Simulation summary

Calculations on a neutral iron-on-nickel antisite (Fe(Ni)) in Zr₂Fe₃Ni [R3̄m] (24-atom supercell, referenced to the pure elements) with r²SCAN (remark: not the ground state; doubtful: it includes the strain energy of another functional's geometry) yield a defect formation energy of 0.08 eV.

Calculations on the neutral oxygen vacancy (V(O)) (site 3 of 4) in HFeO₂ [P1] (32-atom supercell, referenced to the pure elements) with optB88-vdW (remark: doubtful: it includes the strain energy of another functional's geometry) yield a defect formation energy of 3.85 eV.

With r²SCAN, we obtain for the neutral iron vacancy (V(Fe)) in TaRuFeAl [F4̄3m] (32-atom supercell, referenced to the pure elements) a defect formation energy of 1.98 eV.

Calculations on a neutral tellurium-on-germanium antisite (Te(Ge)) (site 4 of 4) in SnGe₄Se₃Te₂ [Cm] (30-atom supercell, referenced to the pure elements) with PBEsol yield a defect formation energy of 1.22 eV.

Calculations on a neutral Zn vacancy (next to 2 Co and 8 Zn) in MgCoZn11 [P-1] (26-atom cell, from the pure elements) with HSE06 (remark: doubtful: it includes the strain energy of another functional's geometry) yield a defect formation energy of 0.56 eV.

Calculations on a neutral tantalum-on-vanadium antisite (Ta(V)) in V₂TaNbO₈ [Immm] (36-atom supercell, referenced to the pure elements) with PBEsol yield a defect formation energy of -1.11 eV.

Calculations on neutral interstitial carbon (Cᵢ) in ZrPd₁₄Au [P4/mmm] (32-atom supercell, referenced to the pure elements) with r2SCAN+SOC yield a defect formation energy of 0.67 eV.

With PBEsol, we obtain for a neutral antimony-on-aluminum antisite (Sb(Al)) (next to 1 As and 3 Sb) in GaAl₂AsSb₂ [Cm] (36-atom supercell, referenced to the pure elements) a defect formation energy of 1.93 eV.

With PBEsol, we obtain for a neutral Bi-on-In antisite in Bi3InS6 [Cmc21] (40-atom cell, from the pure elements) a defect formation energy of 1.12 eV.

With PET-OMAD-S (machine-learned potential), we obtain for a neutral rhodium-on-titanium antisite (Rh(Ti)) in TiRh₅As [P4/mmm] (28-atom supercell, referenced to the pure elements) a defect formation energy of 2.97 eV.

Calculations on a neutral gallium-on-aluminum antisite (Ga(Al)) in Ga₃AlP₃Sb [Amm2] (32-atom supercell, referenced to the pure elements) with SG4 (remark: doubtful: it includes the strain energy of another functional's geometry) yield a defect formation energy of 0.04 eV.

Calculations on a neutral Br vacancy in Ca2H3Br [P-3m1] (54-atom cell, from the pure elements) with HSE06 yield a defect formation energy of 4.18 eV.

Calculations on a neutral iridium-on-zinc antisite (Ir(Zn)) in Ir₂ZnGa [P4/mmm] (32-atom supercell, referenced to the pure elements) with PBEsol (remark: doubtful) yield a defect formation energy of 1.95 eV.

Calculations on the neutral tellurium vacancy (V(Te)) in TeSe₂ [C2] (24-atom supercell, Te-rich conditions) with rVV10 yield a defect formation energy of 1.34 eV.

Calculations on neutral interstitial carbon (Cᵢ) in Ti₂TaFe [P4/mmm] (32-atom supercell, referenced to the pure elements) with HSE06 (remark: doubtful: it includes the strain energy of another functional's geometry) yield a defect formation energy of -2.17 eV.

Calculations on the neutral tantalum vacancy (V(Ta)) in Ti₅TaIn₄ [P4/mmm] (40-atom supercell, referenced to the pure elements) with PBEsol yield a defect formation energy of 2.15 eV.

With r2SCAN+rVV10, we obtain for a neutral H interstitial in Al2NP [Pmn21] (32-atom cell, from the pure elements) (remark: doubtful: it includes the strain energy of another functional's geometry) a defect formation energy of 0.50 eV.

Calculations on a neutral I vacancy (site 1 of 2) in a sheet of TaOI2 (32-atom cell, from the pure elements) with r2SCAN+D3(BJ)-ATM yield a defect formation energy of 2.99 eV.

Calculations on the neutral gallium vacancy (V(Ga)) in Ca₂InGaN₂ [P4mm] (24-atom supercell, referenced to the pure elements) with r2SCAN+SOC (remark: doubtful: it includes the strain energy of another functional's geometry) yield a defect formation energy of 2.78 eV.

With HSE06, we obtain for neutral interstitial arsenic (Asᵢ) in In₇P₃As₄ [Imm2] (28-atom supercell, referenced to the pure elements) (remark: doubtful: it includes the strain energy of another functional's geometry) a defect formation energy of 3.04 eV.

Calculations on the neutral niobium vacancy (V(Nb)) in LaNbSi₃ [P6₃/mmc] (30-atom supercell, referenced to the pure elements) with PBEsol yield a defect formation energy of 3.09 eV.

With SevenNet-l3i5 (machine-learned potential), we obtain for the neutral copper vacancy (V(Cu)) in AuCu₂GeTe₄ [I4̄2m] (32-atom supercell, referenced to the pure elements) a defect formation energy of 0.41 eV.

With SevenNet-0 (machine-learned potential), we obtain for a neutral Cu-on-Ni antisite in TiNi4Cu [F-43m] (24-atom cell, from the pure elements) a defect formation energy of 0.12 eV.

Calculations on the neutral magnesium vacancy (V(Mg)) (6-fold site) in Mg₄TiSiO₈ [C2/m] (28-atom supercell, referenced to the pure elements) with r2SCAN+D3(BJ)-ATM yield a defect formation energy of 9.21 eV.